Relaxed structures from a DFT study of a Si dangling bond (backed by three C) near the interface of SiO2 on the polar faces of 4H-SiC

They can include metastable forms and reference structures, such as a clean host or a free molecule. Learned potentials proposed many of the starting structures, and made any amorphous part.

A reaction's end (C91FH7O63Si120, charge +1, net moment 1 μB), relaxed in r2SCAN:
282
Lattice="11.0972 0 0 -0.4268 11.089 0 -0.8096 0.6209 25.9901" pbc="T T T"
C 4.063 4.629 0.503
C 4.934 1.628 0.647
C 3.173 7.619 0.625
C 7.964 1.034 0.735
C 0.975 5.295 0.727
C 6.16 6.856 0.699
C 8.278 9.021 0.699
C 10.854 0.105 0.759
C 1.889 2.375 0.759
C 10.017 3.043 0.782
C 7.036 3.882 0.777
C 9.187 6.06 0.814
C 0.186 8.282 0.804
C 5.308 9.809 0.782
C 2.321 10.552 0.758
Si 3.629 2.892 1.23
Si 2.757 5.847 1.166
Si 6.598 2.167 1.344
Si 5.741 5.123 1.289
Si 7.856 7.314 1.348
Si 4.88 8.078 1.329
Si 1.899 8.811 1.34
Si 7.037 10.313 1.268
Si 1.462 0.653 1.375
Si 0.608 3.572 1.379
Si 8.741 4.31 1.386
Si -0.222 6.578 1.433
Si 9.986 9.492 1.372
Si 4.037 11.035 1.358
Si 9.637 1.357 1.491
C 2.755 5.836 3.128
C 6.599 2.142 3.236
C 3.625 2.891 3.163
C 5.733 5.104 3.196
C 7.881 7.311 3.236
C 4.883 8.064 3.219
C 1.91 8.796 3.235
C 7.039 10.302 3.194
C 4.04 11.027 3.242
C 1.473 0.659 3.26
C 9.607 1.379 3.33
C 0.623 3.602 3.262
C 8.74 4.349 3.263
C -0.217 6.564 3.291
C 10.005 9.512 3.26
Si 5.315 3.38 3.838
Si 2.346 4.119 3.816
Si 4.453 6.333 3.822
Si 6.597 8.562 3.836
Si 6.177 0.419 3.858
Si 3.19 1.17 3.851
Si 0.216 1.888 3.916
Si 8.304 2.625 3.886
Si 10.45 4.836 3.889
Si 7.443 5.587 3.852
Si 1.501 7.064 3.85
Si 9.586 7.796 3.887
Si 3.612 9.297 3.864
Si 0.623 10.017 3.877
Si 8.732 10.742 3.896
C 5.321 3.374 5.746
C 2.35 4.118 5.735
C 4.459 6.335 5.735
C 6.598 8.554 5.745
C 6.178 0.406 5.758
C 3.192 1.164 5.759
C 0.209 1.89 5.796
C 8.304 2.626 5.773
C 10.449 4.843 5.775
C 7.448 5.589 5.751
C 1.498 7.064 5.755
C 9.591 7.797 5.778
C 3.614 9.292 5.768
C 0.627 10.019 5.78
C 8.732 10.744 5.783
Si 1.491 0.659 6.397
Si 9.586 1.387 6.38
Si 6.593 2.129 6.373
Si 3.62 2.885 6.379
Si 0.648 3.622 6.377
Si 8.734 4.356 6.374
Si 5.737 5.105 6.362
Si 2.768 5.836 6.382
Si -0.211 6.57 6.376
Si 7.872 7.317 6.37
Si 4.893 8.056 6.376
Si 1.912 8.788 6.392
Si 10.016 9.52 6.402
Si 7.024 10.266 6.397
Si 4.044 11.016 6.387
C 1.491 0.661 8.292
C 9.585 1.385 8.256
C 6.589 2.118 8.26
C 3.622 2.879 8.284
C 0.655 3.625 8.264
C 8.739 4.357 8.262
C 5.736 5.109 8.256
C 2.765 5.836 8.294
C -0.206 6.575 8.267
C 7.875 7.322 8.26
C 4.9 8.053 8.284
C 1.912 8.785 8.297
C 10.018 9.524 8.299
C 7.026 10.267 8.297
C 4.041 11.009 8.292
Si 10.048 3.101 8.842
Si 6.999 3.849 8.837
Si 7.882 0.908 8.911
Si 4.889 1.643 8.93
Si 1.919 2.393 8.917
Si 4.042 4.6 8.912
Si 1.057 5.342 8.918
Si 9.174 6.111 8.851
Si 6.183 6.825 8.914
Si 3.201 7.559 8.922
Si 0.203 8.291 8.918
Si 8.303 9.032 8.924
Si 5.319 9.777 8.926
Si 2.338 10.511 8.917
Si -0.654 11.261 8.898
C 10.062 3.092 10.7
C 6.99 3.837 10.689
C 9.178 6.113 10.726
C 7.885 0.913 10.824
C 1.918 2.399 10.826
C 4.048 4.598 10.829
C 6.197 6.823 10.834
C 3.208 7.561 10.847
C 0.195 8.284 10.839
C 8.302 9.025 10.838
C 5.32 9.778 10.835
C 2.332 10.508 10.822
C -0.654 11.275 10.786
C 4.881 1.639 10.859
C 1.055 5.343 10.856
Si 8.739 4.335 11.102
Si 1.479 0.668 11.414
Si 9.598 1.424 11.43
Si 6.603 2.149 11.44
Si 0.611 3.6 11.45
Si 5.783 5.076 11.395
Si 2.784 5.83 11.434
Si -0.256 6.558 11.444
Si 1.904 8.788 11.424
Si 10.009 9.548 11.41
Si 3.607 2.886 11.494
Si 7.919 7.285 11.48
Si 4.928 8.061 11.483
Si 7.029 10.274 11.453
Si 4.031 10.991 11.479
C 8.739 4.305 12.823
C 10.061 9.835 13.224
C 1.508 0.675 13.271
C 5.804 5.041 13.271
C 7.028 10.274 13.342
C 9.591 1.484 13.376
C 6.597 2.152 13.366
C 0.584 3.579 13.394
C 2.814 5.836 13.393
C 7.925 7.194 13.429
C 4.952 8.061 13.431
C 1.877 8.766 13.367
C 4.016 10.972 13.398
C 3.585 2.91 13.454
C -0.254 6.465 13.489
Si 1.471 7.025 13.714
Si 8.327 2.808 13.845
Si 7.602 5.322 13.826
Si 10.187 4.635 13.893
Si 4.607 6.304 13.935
Si 0.63 10.076 13.937
Si 8.701 10.88 13.936
Si 6.159 0.419 13.968
Si 3.176 1.151 13.974
Si 0.233 1.846 13.988
Si 5.331 3.389 13.979
Si 2.247 4.148 14.047
Si 6.709 8.529 14.022
Si 3.597 9.231 14.053
Si 9.493 7.316 14.425
C 8.664 4.177 15.14
O 9.713 8.657 15.29
O 6.01 0.496 15.574
O 2.972 1.089 15.607
O 5.443 3.636 15.612
O 4.87 6.212 15.551
O 7.075 8.654 15.642
O 0.741 10.246 15.568
O 8.59 10.846 15.597
O 0.426 1.66 15.651
O 1.962 4.441 15.65
O 3.363 9.056 15.67
F 9.384 6.44 15.786
H 8.638 4.189 16.224
Si 8.493 9.322 16.16
Si 1.558 0.592 16.253
Si 5.183 4.949 16.534
O 2.303 6.832 16.748
Si 2.343 5.213 17.036
Si 6.174 0.779 17.145
H 10.334 1.753 17.078
Si 3.018 8.287 17.071
O 7.395 1.813 17.346
O 3.837 4.739 17.401
O 6.28 5.273 17.659
O 8.804 9.052 17.692
O 1.668 0.439 17.849
O 4.837 1.47 17.754
O 4.447 8.142 17.806
O 6.016 10.396 17.79
O 9.969 1.542 17.947
O 2.011 9.086 18.049
O 1.478 4.735 18.312
Si 8.57 2.186 18.398
O 8.715 3.808 18.521
Si 5.528 9.066 18.59
O 8.942 6.538 18.692
Si 8.379 8.046 18.9
O 6.762 8.087 18.932
Si 1.448 10.323 18.951
Si 4.504 2.252 19.142
O 2.95 2.692 19.199
Si 5.876 5.06 19.26
O 5.454 3.51 19.405
Si 8.695 5.128 19.474
Si 1.859 3.801 19.615
O 0.027 10.037 19.644
H 4.831 5.969 19.718
O 8.133 1.48 19.788
O 4.857 9.592 19.945
O 0.503 3.087 20.138
O 7.22 5.263 20.132
O 2.489 10.629 20.17
O 4.876 1.203 20.304
O 8.976 8.659 20.258
O 9.789 4.933 20.64
Si 4.043 10.776 20.667
Si 10.053 9.724 20.82
O 2.434 4.71 20.853
Si 8.661 1.21 21.288
Si -0.526 3.659 21.272
O 9.25 11.034 21.324
O 9.521 2.525 21.707
O 1.053 6.737 21.75
O -0.272 9.035 22.064
O 7.346 0.971 22.222
Si 1.656 5.286 22.166
O 4.538 10.67 22.205
O 0.416 4.25 22.473
Si 0.181 7.659 22.757
Si 5.625 11.529 23.069
O 9.965 6.799 23.204
O 2.539 5.532 23.5
O 5.21 1.562 23.838
O 1.13 7.943 24.045
O 8.841 4.457 24.1
O 4.096 3.698 24.219
O 9.767 2.024 24.308
O 5.087 5.982 24.314
O 3.935 8.171 24.267
O 6.68 8.24 24.279
O 2.406 10.121 24.337
O 8.712 10.367 24.331
O 6.165 10.648 24.298
O 0.003 11.223 24.333
O 2.611 1.586 24.372
Si 9.595 5.876 24.472
Si 3.679 5.178 24.602
Si 4.067 2.204 24.751
Si 5.323 7.507 24.819
Si 2.443 8.562 24.763
Si 7.318 9.665 24.832
Si 1.502 11.314 24.904
Si 9.636 11.618 24.882
Si 8.803 3.116 25.041
O 7.45 2.133 25.326
O -0.086 5.665 25.285
O 8.554 6.761 25.357
H 0.998 3.006 25.654
H 6.258 4.491 25.672
H -0.641 8.854 25.698
H 4.467 10.441 25.679

A reaction's end (C91FH7O63Si120, charge +1, net moment 1 μB), relaxed in r2SCAN:
282
Lattice="11.0972 0 0 -0.4268 11.089 0 -0.8096 0.6209 25.9901" pbc="T T T"
C 4.064 4.639 0.481
C 4.939 1.638 0.637
C 3.169 7.639 0.602
C 7.966 1.051 0.734
C 0.978 5.315 0.724
C 6.16 6.873 0.686
C 8.275 9.041 0.693
C 10.854 0.125 0.766
C 1.89 2.397 0.762
C 10.016 3.065 0.786
C 7.043 3.905 0.771
C 9.192 6.083 0.814
C 0.188 8.305 0.8
C 5.309 9.83 0.785
C 2.321 10.576 0.758
Si 3.634 2.909 1.222
Si 2.763 5.866 1.152
Si 6.603 2.189 1.337
Si 5.743 5.142 1.276
Si 7.857 7.335 1.341
Si 4.881 8.097 1.316
Si 1.903 8.833 1.333
Si 7.04 10.335 1.269
Si 1.464 0.678 1.377
Si 0.611 3.595 1.38
Si 8.746 4.335 1.388
Si -0.216 6.602 1.431
Si 9.986 9.513 1.371
Si 4.04 11.056 1.357
Si 9.64 1.38 1.494
C 2.772 5.866 3.12
C 6.615 2.176 3.233
C 3.641 2.922 3.158
C 5.748 5.135 3.188
C 7.895 7.341 3.232
C 4.897 8.093 3.211
C 1.926 8.827 3.227
C 7.055 10.335 3.195
C 4.055 11.059 3.241
C 1.487 0.693 3.261
C 9.621 1.413 3.333
C 0.637 3.635 3.263
C 8.756 4.382 3.266
C -0.2 6.595 3.29
C 10.018 9.543 3.259
Si 3.207 1.204 3.848
Si 5.332 3.413 3.834
Si 2.361 4.151 3.813
Si 4.471 6.364 3.816
Si 1.52 7.096 3.845
Si 6.614 8.594 3.831
Si 6.194 0.457 3.855
Si 0.231 1.923 3.918
Si 8.321 2.66 3.889
Si 10.467 4.87 3.893
Si 7.459 5.619 3.851
Si 9.604 7.828 3.885
Si 3.629 9.331 3.856
Si 0.642 10.05 3.872
Si 8.75 10.777 3.898
C 5.348 3.417 5.743
C 2.372 4.16 5.737
C 4.489 6.374 5.732
C 6.628 8.596 5.742
C 6.208 0.456 5.756
C 3.219 1.208 5.756
C 0.235 1.935 5.8
C 8.335 2.671 5.779
C 10.476 4.886 5.782
C 7.477 5.63 5.755
C 1.526 7.106 5.751
C 9.621 7.84 5.777
C 3.643 9.337 5.759
C 0.658 10.063 5.773
C 8.764 10.793 5.787
Si 1.519 0.705 6.394
Si 9.619 1.438 6.394
Si 6.625 2.181 6.377
Si 3.647 2.93 6.375
Si 0.671 3.665 6.391
Si 8.765 4.401 6.384
Si 5.767 5.144 6.363
Si 2.796 5.879 6.378
Si -0.181 6.614 6.38
Si 7.907 7.359 6.37
Si 4.921 8.101 6.363
Si 1.944 8.832 6.385
Si 10.052 9.566 6.397
Si 7.054 10.315 6.388
Si 4.075 11.064 6.38
C 1.528 0.715 8.287
C 9.629 1.447 8.281
C 6.638 2.187 8.271
C 3.659 2.935 8.279
C 0.682 3.674 8.289
C 8.782 4.412 8.28
C 5.778 5.153 8.265
C 2.802 5.887 8.287
C -0.166 6.626 8.273
C 7.923 7.371 8.266
C 4.934 8.108 8.264
C 1.954 8.839 8.285
C 10.067 9.578 8.29
C 7.065 10.327 8.284
C 4.086 11.072 8.284
Si -0.182 0.222 8.907
Si 7.925 0.967 8.913
Si 4.938 1.713 8.923
Si 1.962 2.444 8.918
Si 10.074 3.167 8.893
Si 7.06 3.913 8.868
Si 4.074 4.656 8.911
Si 1.101 5.397 8.931
Si 9.226 6.153 8.876
Si 6.214 6.882 8.881
Si 3.237 7.611 8.915
Si 0.252 8.342 8.919
Si 8.352 9.101 8.894
Si 5.361 9.831 8.908
Si 2.381 10.569 8.903
C 7.939 0.979 10.824
C 4.956 1.735 10.847
C 1.974 2.455 10.823
C 10.085 3.169 10.794
C 7.069 3.925 10.751
C 4.077 4.667 10.831
C 9.247 6.171 10.771
C 6.229 6.891 10.786
C 3.252 7.617 10.828
C 0.263 8.341 10.831
C 8.364 9.12 10.794
C 5.37 9.838 10.816
C 2.392 10.579 10.789
C -0.6 11.32 10.8
C 1.113 5.396 10.855
Si 8.794 4.428 11.261
Si 7.951 7.395 11.35
Si 1.54 0.724 11.403
Si 5.794 5.158 11.354
Si 1.972 8.858 11.428
Si 10.083 9.595 11.415
Si 7.076 10.343 11.432
Si 4.09 11.087 11.42
Si 9.652 1.453 11.458
Si 6.683 2.22 11.462
Si 3.663 2.954 11.501
Si 0.685 3.663 11.464
Si 2.815 5.908 11.487
Si -0.147 6.621 11.503
Si 4.956 8.116 11.456
C 8.783 4.466 13.094
C 1.555 0.724 13.257
C 5.814 5.166 13.265
C 7.965 7.401 13.275
C 1.989 8.879 13.309
C 10.092 9.591 13.289
C 7.083 10.35 13.319
C 4.109 11.113 13.294
C 9.676 1.457 13.399
C 6.732 2.243 13.404
C 0.672 3.641 13.37
C 2.836 5.921 13.403
C 4.971 8.114 13.414
C 3.669 2.985 13.48
Si 7.53 5.67 13.502
C -0.118 6.598 13.522
Si 6.234 0.503 13.939
Si 9.691 7.869 13.926
Si 3.686 9.404 13.9
Si 0.702 10.1 13.882
Si 8.798 10.806 13.944
Si 3.23 1.209 13.96
Si 0.307 1.9 13.999
Si 8.504 2.827 13.976
Si 5.441 3.454 13.978
Si 10.405 4.789 13.991
Si 4.56 6.365 13.986
Si 6.689 8.631 13.957
Si 2.309 4.236 14.056
Si 1.644 7.213 14.095
C 9.439 3.826 15.345
O 6.043 0.479 15.532
O 9.522 7.991 15.542
F 3.701 9.546 15.492
O 0.739 10.228 15.519
O 3.002 1.066 15.586
O 5.668 3.663 15.591
O 4.718 6.09 15.608
O 6.98 8.617 15.581
O 8.757 10.554 15.578
O 0.489 1.665 15.657
O 1.908 4.487 15.653
O 2.016 7.544 15.668
Si 1.589 0.546 16.233
Si 8.459 9.06 16.169
H 9.355 3.928 16.422
Si 5.107 4.825 16.578
Si 6.086 0.656 17.126
H 10.375 1.798 17.114
Si 2.263 4.746 17.229
Si 2.526 7.744 17.233
O 3.799 4.254 17.337
O 7.383 1.587 17.365
O 4.108 8.053 17.567
O 4.793 1.465 17.686
O 8.622 8.96 17.739
O 5.725 10.245 17.748
O 6.104 5.194 17.777
O 2.176 6.258 17.773
O 1.252 11.396 17.821
O 9.972 1.527 17.948
O 1.676 8.843 18.057
O 1.37 3.904 18.267
Si 8.53 2.076 18.389
Si 5.237 8.851 18.439
O 8.562 3.715 18.469
O 8.778 6.441 18.732
O 6.531 7.914 18.776
Si 8.154 7.94 18.912
Si 1.299 10.169 18.926
Si 4.507 2.026 19.185
Si 5.769 4.878 19.375
O 2.956 2.307 19.52
O 5.4 3.313 19.526
Si 8.593 4.997 19.478
O -0.159 10.009 19.596
O 8.125 1.393 19.788
Si 1.763 3.354 19.754
H 4.701 5.742 19.873
O 4.622 9.222 19.883
O 4.992 0.827 20.139
O 2.378 10.446 20.131
O 7.144 5.104 20.202
O 8.749 8.601 20.262
O 0.416 2.709 20.375
O 9.768 4.737 20.555
Si 3.954 10.498 20.601
O 2.267 4.495 20.827
Si 9.899 9.633 20.784
Si 8.555 1.11 21.31
Si -0.634 3.496 21.35
O 9.147 10.939 21.371
O 1.034 6.63 21.73
O 9.334 2.449 21.812
O -0.334 8.926 21.96
Si 1.571 5.155 22.15
O 7.203 0.848 22.167
O 4.452 10.473 22.153
O 0.291 4.185 22.515
Si 0.18 7.602 22.706
Si 5.499 11.393 23.015
O 9.964 6.769 23.192
O 2.506 5.386 23.461
O 5.078 1.439 23.762
O 1.157 7.952 23.964
O 8.814 4.473 24.112
O 4.205 3.687 24.23
O 9.782 2.055 24.34
O 5.049 6.008 24.276
O 3.938 8.213 24.254
O 6.691 8.229 24.277
O 2.389 10.156 24.331
O 8.669 10.417 24.328
O 6.096 10.601 24.283
O -0.019 11.217 24.338
O 2.555 1.644 24.393
Si 9.594 5.878 24.477
Si 3.677 5.149 24.569
Si 4.054 2.189 24.735
Si 2.437 8.589 24.732
Si 5.313 7.521 24.802
Si 7.294 9.675 24.825
Si 1.48 11.344 24.905
Si 9.622 11.639 24.89
Si 8.791 3.133 25.049
O 7.434 2.149 25.319
O -0.08 5.679 25.283
O 8.572 6.785 25.359
H 0.995 3.031 25.657
H 6.268 4.514 25.666
H -0.641 8.877 25.694
H 4.471 10.469 25.683

A reaction's end (C91FH7O63Si120, charge +1, net moment 1 μB), relaxed in r2SCAN:
282
Lattice="11.0972 0 0 -0.4268 11.089 0 -0.8096 0.6209 25.9901" pbc="T T T"
C 4.057 4.635 0.5
C 4.927 1.634 0.642
C 3.167 7.624 0.621
C 7.956 1.04 0.73
C 0.967 5.301 0.721
C 6.154 6.862 0.694
C 8.272 9.026 0.696
C 2.313 10.559 0.75
C 10.846 0.111 0.756
C 1.881 2.382 0.752
C 10.008 3.051 0.779
C 7.028 3.889 0.772
C 9.179 6.066 0.808
C 0.178 8.288 0.796
C 5.299 9.815 0.777
Si 3.621 2.898 1.224
Si 2.749 5.852 1.16
Si 6.591 2.174 1.338
Si 5.734 5.13 1.284
Si 7.849 7.32 1.343
Si 4.873 8.084 1.323
Si 1.891 8.817 1.331
Si 7.029 10.32 1.26
Si 1.454 0.661 1.367
Si 0.6 3.578 1.373
Si 8.733 4.316 1.381
Si -0.23 6.584 1.426
Si 9.978 9.499 1.367
Si 4.028 11.042 1.351
Si 9.629 1.364 1.485
C 2.745 5.842 3.122
C 6.59 2.151 3.23
C 3.614 2.898 3.158
C 5.724 5.111 3.19
C 7.871 7.318 3.23
C 4.873 8.071 3.212
C 1.899 8.804 3.224
C 7.029 10.311 3.187
C 4.03 11.036 3.234
C 1.463 0.669 3.252
C 9.596 1.388 3.325
C 0.613 3.609 3.257
C 8.73 4.355 3.259
C -0.227 6.571 3.283
C 9.994 9.521 3.253
Si 6.165 0.43 3.85
Si 3.179 1.178 3.843
Si 5.304 3.386 3.832
Si 2.333 4.124 3.812
Si 7.433 5.593 3.846
Si 4.443 6.339 3.813
Si 1.49 7.072 3.841
Si 6.587 8.57 3.826
Si 0.204 1.895 3.911
Si 8.293 2.632 3.882
Si 10.439 4.843 3.884
Si 9.577 7.803 3.877
Si 3.601 9.307 3.852
Si 0.614 10.026 3.867
Si 8.721 10.752 3.889
C 5.307 3.38 5.74
C 2.333 4.123 5.734
C 7.436 5.595 5.747
C 4.449 6.341 5.726
C 1.484 7.073 5.744
C 6.586 8.565 5.733
C 6.164 0.42 5.75
C 3.178 1.172 5.751
C 0.195 1.897 5.792
C 8.291 2.633 5.771
C 10.435 4.849 5.771
C 9.579 7.808 5.766
C 3.601 9.305 5.752
C 0.617 10.03 5.766
C 8.72 10.759 5.778
Si 1.477 0.668 6.39
Si 9.575 1.401 6.386
Si 6.58 2.141 6.373
Si 3.606 2.891 6.373
Si 0.629 3.626 6.381
Si 8.722 4.361 6.37
Si 5.724 5.108 6.354
Si 2.754 5.844 6.368
Si -0.225 6.578 6.366
Si 7.862 7.327 6.355
Si 4.877 8.069 6.355
Si 1.901 8.799 6.377
Si 10.007 9.533 6.385
Si 7.009 10.28 6.382
Si 4.031 11.028 6.378
C 7.861 7.332 8.244
C 1.476 0.67 8.285
C 9.574 1.402 8.273
C 6.577 2.135 8.268
C 3.607 2.884 8.28
C 0.629 3.626 8.275
C 8.723 4.36 8.259
C 5.722 5.108 8.252
C 2.749 5.844 8.272
C -0.226 6.581 8.254
C 4.877 8.069 8.255
C 1.899 8.798 8.275
C 10.009 9.538 8.275
C 7.007 10.285 8.279
C 4.03 11.026 8.283
Si 9.154 6.104 8.838
Si 7.869 0.921 8.91
Si 4.879 1.655 8.936
Si 1.906 2.397 8.915
Si 10.019 3.121 8.878
Si 6.998 3.861 8.851
Si 4.016 4.608 8.896
Si 1.045 5.348 8.904
Si 6.151 6.839 8.864
Si 3.18 7.568 8.902
Si 0.191 8.301 8.895
Si 8.293 9.058 8.88
Si 5.302 9.789 8.909
Si 2.328 10.524 8.907
Si -0.664 11.268 8.899
C 6.989 3.858 10.73
C 9.144 6.109 10.714
C 7.875 0.926 10.822
C 1.909 2.402 10.822
C 10.021 3.119 10.779
C 4.004 4.608 10.812
C 1.041 5.343 10.817
C 6.149 6.842 10.764
C 3.182 7.57 10.815
C 0.185 8.289 10.795
C 8.294 9.07 10.781
C 5.303 9.789 10.819
C 2.326 10.523 10.801
C -0.663 11.272 10.791
C 4.882 1.655 10.88
Si 8.711 4.368 11.226
Si 5.722 5.101 11.321
Si 7.866 7.342 11.32
Si 1.475 0.671 11.407
Si 9.588 1.405 11.449
Si 0.622 3.616 11.449
Si 2.743 5.855 11.45
Si -0.262 6.554 11.404
Si 1.891 8.802 11.413
Si 10.016 9.544 11.393
Si 7.008 10.291 11.434
Si 6.611 2.156 11.467
Si 3.596 2.897 11.504
Si 4.883 8.072 11.452
Si 4.017 10.999 11.483
C 8.68 4.39 13.054
C 5.728 5.104 13.218
C 7.866 7.343 13.243
C 1.487 0.667 13.264
C -0.293 6.507 13.321
C 1.87 8.792 13.294
C 10.015 9.538 13.266
C 7.011 10.295 13.323
C 9.609 1.409 13.391
C 6.649 2.169 13.414
C 0.607 3.599 13.365
C 2.747 5.877 13.376
C 4.898 8.066 13.397
C 4.017 10.979 13.409
C 3.602 2.926 13.482
Si 7.442 5.609 13.466
Si 10.303 4.732 13.922
Si 4.499 6.331 13.929
Si 1.394 7.09 13.868
Si 9.591 7.806 13.853
Si 0.616 10.043 13.894
Si 8.731 10.756 13.925
Si 6.161 0.426 13.985
Si 3.167 1.143 13.975
Si 0.241 1.857 13.99
Si 8.421 2.769 13.966
Si 5.375 3.408 13.966
Si 6.616 8.576 13.963
Si 3.542 9.219 14.048
Si 2.253 4.193 14.054
C 9.353 3.81 15.31
F 1.095 7.24 15.426
O 4.788 6.147 15.538
O 9.457 7.91 15.471
O 0.668 10.213 15.535
O 6.058 0.422 15.598
O 2.964 1.021 15.602
O 0.442 1.655 15.648
O 5.66 3.677 15.566
O 6.949 8.579 15.586
O 8.726 10.508 15.556
O 1.958 4.502 15.655
O 3.329 8.904 15.653
Si 8.45 9.006 16.14
Si 1.537 0.539 16.235
H 9.264 3.948 16.382
Si 5.202 4.909 16.522
H 10.396 1.766 17.111
Si 2.425 5.091 17.113
Si 3.106 8.225 17.139
Si 6.234 0.747 17.164
O 2.592 6.688 17.203
O 7.457 1.792 17.307
O 3.89 4.434 17.326
O 6.252 5.321 17.666
O 8.744 8.95 17.697
O 4.892 1.45 17.752
O 4.582 8.229 17.777
O 1.235 11.493 17.829
O 6.129 10.418 17.888
O 10.014 1.528 17.966
O 2.091 9.084 18.062
O 1.52 4.539 18.329
Si 8.601 2.149 18.398
O 8.711 3.774 18.52
O 8.956 6.474 18.694
Si 5.609 9.084 18.66
Si 8.403 7.98 18.947
Si 1.491 10.31 18.944
O 6.793 8.063 19.065
Si 4.565 2.211 19.155
O 3.002 2.583 19.304
Si 5.879 5.048 19.267
O 5.497 3.487 19.398
Si 8.702 5.077 19.491
O 0.075 10.016 19.649
Si 1.886 3.682 19.673
H 4.81 5.926 19.733
O 8.144 1.447 19.78
O 4.88 9.561 20.001
O 7.226 5.242 20.14
O 0.525 2.984 20.206
O 2.524 10.66 20.16
O 4.989 1.162 20.299
O 9.071 8.582 20.271
O 9.802 4.863 20.644
Si 4.069 10.767 20.683
Si -0.995 9.696 20.82
O 2.432 4.646 20.885
Si 8.662 1.161 21.283
Si -0.519 3.596 21.303
O 9.252 10.985 21.302
O 9.512 2.473 21.727
O 1.047 6.7 21.75
O -0.222 9.035 22.079
O 7.348 0.923 22.216
Si 1.647 5.251 22.178
O 4.511 10.671 22.238
O 0.406 4.219 22.501
Si 0.194 7.64 22.756
Si 5.62 11.524 23.076
O 9.962 6.801 23.198
O 2.527 5.519 23.509
O 5.223 1.577 23.835
O 1.14 7.913 24.049
O 8.828 4.463 24.095
O 4.101 3.703 24.219
O 9.763 2.035 24.313
O 5.08 5.989 24.309
O 3.935 8.182 24.265
O 6.677 8.246 24.274
O 2.384 10.115 24.329
O 8.705 10.377 24.328
O 6.155 10.653 24.315
O -0.005 11.239 24.326
O 2.618 1.584 24.36
Si 9.586 5.88 24.466
Si 3.676 5.179 24.602
Si 4.07 2.207 24.745
Si 5.32 7.513 24.813
Si 2.439 8.56 24.76
Si 7.314 9.669 24.832
Si 1.495 11.319 24.895
Si 9.629 11.628 24.879
Si 8.794 3.125 25.039
O 7.443 2.141 25.322
O -0.098 5.663 25.282
O 8.546 6.767 25.351
H 0.99 3.016 25.646
H 6.251 4.498 25.667
H -0.652 8.861 25.69
H 4.457 10.445 25.674
